Compound & Space group & Functional & Remark & Result \\
\hline
Co5CdIn10 & P2/m & r2SCAN & the magnetic order is undecided & magnetisation 0.12 T; size of the spin polarisation at Fermi level 48 %; lead of parallel spins over the best other order 2 meV per magnetic atom \\
Ca$_{8}$Cr$_{3}$RhV$_{4}$O$_{24}$ & P-1, #2 & r²SCAN+U & - & magnetisation 0.00 T; lead of parallel spins over the best other order -21 meV per magnetic atom \\
ordered W$_{0.5}$Mo$_{0.5}$O$_{2}$ & Cmmm, #65 & r²SCAN+U & - & magnetisation 0.00 T; lead of parallel spins over the best other order -9 meV per magnetic atom \\
BiAlSiS$_{4}$ & Ccce, #68 & r2SCAN & - & magnetisation 0.00 T; lead of parallel spins over the best other order -9 meV per magnetic atom \\
potassium tungsten nitride KW$_{2}$N$_{4}$ & Pmm2, #25 & r2SCAN & - & magnetisation 0.00 T; size of the spin polarisation at Fermi level 0.00 % \\
strontium iridium oxide Sr$_{2}$Ir$_{3}$O$_{8}$ & C2/m, #12 & r2SCAN & - & magnetisation 0.00 T \\
potassium cobalt oxide KCoO$_{2}$ & I-42d, #122 & r²SCAN+U+rVV10 & - & magnetisation 0.00 T \\
RhVO4 & I41md & r²SCAN+U & - & magnetisation 0.00 T \\